Calculated properties

Compound  Symmetry  Case  Method  Remark  Result
corundum-type Mg4Ta2O9  P-3c1  -  DD-r²SCANH with spin-orbit coupling  -  calculated electronic band gap 7.29 eV
SmNbN2  Pnma  (014)-oriented surface  r2SCAN  -  surface energy per unit area 1.84 J m-2
paraelectric SrBi2Ta2O9  I4/mmm  neutral oxygen vacancy defect, μ_O at the O-rich limit  r2SCAN  -  formation energy E_f 4.31 eV
Ag4Al7  C2/m  (60-1)-oriented surface  r2SCAN  -  work function Φ 4.05 eV
PbSn3  P-4m2  (101) surface  r²SCAN+rVV10  -  surface energy per unit area 0.64 J m-2
LaIr2Al9  I41/amd  -  r2SCAN  -  formation energy -0.65 eV/atom
C4S2F12  P21/c  (110)-oriented surface  r²SCAN+rVV10  -  surface energy per unit area 0.13 J m-2
Gd15LuCu16O48  R3  (10-14)-oriented surface  r2SCAN  -  surface energy per unit area 1.19 J m-2
AlTaO4  P2/c  (11-1)-oriented surface  r2SCAN  -  valence band maximum below the vacuum level 7.34 eV
La4Sb2O  I4/mmm  (001)-oriented surface  r2SCAN  -  Ead (intact NH3, r2SCAN) -0.85 eV
CaPdBi  Pnma  (101) surface  r2SCAN  on (101), S next to Ca and Pd, H to Pd  r²SCAN co-adsorption energy of adjacent H2S fragments -1.59 eV
HfZrO4  P21  (102)-oriented surface  r2SCAN  -  adsorption energy for NH3 bound to a cationic metal or metalloid centre -1.50 eV
Ni3RuSi2  Pmc21  (010) surface, no spin  r2SCAN  -  work function Φ 4.92 eV
CsNaSn  P-3m1  species: O2  rev-vdW-DF2  -  energy released on O2 uptake 7.87 eV per molecule; first-step O2 uptake by mass 2.9 %
TbSnO3Cl  C2/m  -  r2SCAN  -  calculated density 6.14 g/cm3; energy above the convex hull of competing phases 32 meV atom⁻¹
Ti3MoB4  Pm  -  r2SCAN  28% if the elements aren't told apart  dominant facet family's share of the equilibrium crystal shape (ECS) area 21 %
Mn2Fe5Al  R-3m  (11-20)-oriented surface  r2SCAN  -  surface energy per unit area 1.98 J m-2
Zr24W7N48Se  Cm  -  r2SCAN  -  formation energy -1.36 eV/atom
ZrSeS  P21/m  neutral zirconium vacancy defect  r²SCAN+rVV10  -  vacancy-induced Δμ_tot 0.00 μB
Zn3TeSe2  P3m1  (11-20) surface  r²SCAN+rVV10  -  valence band maximum below the vacuum level 5.66 eV
Li5Hg6Ga  Cmmm  -  r2SCAN  -  net magnetization 0.00 μB per atom
BiSc16Ge15O56  R-3m  -  r2SCAN  the magnetic order is undecided  maximum on-site magnetic moment 0.13 μB; saturation magnetic polarisation Js 0.01 T
Pt2Sb3Te  P-3m1  -  r²SCAN+rVV10  -  formation energy -0.37 eV/atom
CaPbTe2  R-3m  -  r²SCAN+rVV10  -  calculated density 6.25 g/cm3; energy above the convex hull of competing phases 25 meV atom⁻¹; energy of cohesion 3.76 eV/atom